ScGe$_2$TaO$_6$ in Fm-3m, at 4.5 GPa | HSE06 hybrid DFT | computed bandgap 2.84 eV
ordered SnSe$_{1.5}$S$_{0.5}$ in R-3m | DFT-LDA (remark: doubtful: the gap is so narrow that the bands may be crossed or inverted) | computed bandgap 0.04 eV
Au$_2$CuSn$_3$ in P6$_3$/mmc, -2.25% biaxial strain in the (0001) plane | DFT (PBE) | computed bandgap 0.00 eV
CdAgPO$_4$ in Cmcm, -1% biaxial strain in the (001) plane | r2SCAN meta-GGA | computed bandgap 1.50 eV
GeAl$_2$O$_4$ in Fd-3m | DFT (PBEsol) | computed bandgap 1.83 eV
BaPbSn$_2$O$_6$ in P4/mmm, +1% uniaxial strain along [100] | HSE06@PBE | computed bandgap 2.82 eV
SrPbTi$_2$O$_6$ in P4/mmm, -3% biaxial strain in the (001) plane, other dimensions held | vdW-DF-cx | computed bandgap 1.89 eV; vs observed: Pb0.5Sr0.5TiO3 (alloy): optical gap 3.55 eV (film)
BiTiAl$_2$O$_6$ in R3 | HSE06 hybrid DFT | computed bandgap 0.00 eV